Calculated properties

formula, system, theory, shortest adsorbate–surface O–La distance [Å], largest change in N-O bond length on adsorption [Å], largest change in N-N bond length on adsorption [Å]
N2O adsorbed on bare hexagonal La2O3(0001), "coverage 0.83 per nm², intact", r²SCAN+rVV10, 2.98, 0.003, -0.002